crystal; symmetry; system; functional; remark; result; experiment
perovskite TiYO3; #62; -; r2SCAN; -; "calculated largest spacing between adjacent energy levels near the Fermi level 3.176 eV; calculated HOMO-LUMO energy gap ΔEHL 0.127 eV"; band gap = 1.0 eV (perovskite, Mott insulator)
Cs2NaCoF6; R-3m; Sr substituting for Na, 1 in 4; r2SCAN+rVV10; doubtful: the cells may be in different spin or electronic states, so their differences needn't come from the stated change; calculated largest spacing between adjacent energy levels near the Fermi level 1.475 eV; -